Simulation summary

formula, case, method, remark, ⁶⁷Zn quadrupole coupling constant (C_Q) [MHz]
amorphous InGaZnO4 of low density (4.75 g/cm³), "Zn atom (bonded to 3 O at 1.84 to 1.99 Å), defect-free, quenched sample 6", HSE06 on r²SCAN geometries, such values missed their lab check; a learned potential made the glass, 51.5
amorphous In-Ga-Zn oxide (In:Ga:Zn = 1:3:2), "Zn atom (bonded to 4 O; 3.60 Å from the defect) at an O vacancy holding one H (charge +1; as H on metal; the missing O was bonded to 2 Ga and 1 Zn; nearest metals Ga at 2.0 Å, Ga at 2.0 Å, Zn at 2.9 Å, Ga at 3.2 Å and Ga at 3.3 Å)", HSE06 on r²SCAN geometries, such values missed their lab check; a learned potential made the glass, -22.6
amorphous In-Ga-Zn-O (In:Ga:Zn = 2:1:1), "Zn atom (bonded to 4 O at 1.89 to 2.07 Å) (the lower in coupling of 2 such), pristine structure from quench run 7", r²SCAN with semicore states, such values missed their lab check; a learned potential made the glass, 24.1
amorphous In-Ga-Zn-O (In:Ga:Zn = 1:2:1), "Zn atom (bonded to 4 O; 3.90 Å from the defect) (the higher in coupling of 2 such) at an O vacancy (charge +2; the missing O was bonded to 1 In, 2 Ga and 1 Zn; nearest metals Ga at 2.4 Å, Zn at 2.5 Å, In at 2.5 Å, Ga at 2.8 Å and Ga at 3.6 Å)", HSE06 on r²SCAN geometries, such values missed their lab check; a learned potential made the glass, 23.2
amorphous In-Ga-Zn oxide (In:Ga:Zn = 1:1:2), "Zn atom (bonded to 4 O at 1.90 to 2.12 Å), defect-free, quenched sample 3", LAK on r²SCAN geometries, such values missed their lab check; a learned potential made the glass, -23.9
amorphous In-Ga-Zn oxide (In:Ga:Zn = 10:1:1), "Zn atom (bonded to 3 O; to 4 O without the defect; 3.50 Å from the defect) at interstitial H (charge -1; as H on metal; nearest metals In at 1.8 Å, In at 2.0 Å, Ga at 3.2 Å, In at 3.3 Å and Zn at 3.5 Å)", LAK on r²SCAN geometries, such values missed their lab check; a learned potential made the glass; usually not the lowest form at this charge, 44.3
amorphous In-Ga-Zn-O (In:Ga:Zn = 1:3:6), "Zn atom (bonded to 4 O; to 5 O without the defect; 2.18 Å from the defect) at an O vacancy (charge +2; the missing O was bonded to 4 Zn; nearest metals Zn at 2.2 Å, Zn at 2.3 Å, Zn at 2.5 Å, Zn at 2.6 Å and Zn at 2.7 Å)", HSE06 on r²SCAN geometries, such values missed their lab check; a learned potential made the glass, 33.2
amorphous In-Ga-Zn-O (In:Ga:Zn = 3:1:2), "Zn atom (bonded to 4 O at 1.88 to 2.22 Å), pristine structure from quench run 2", r²SCAN with semicore states, "such values missed their lab check; a learned potential made the glass; the sign means little, as η is near 1", -30.9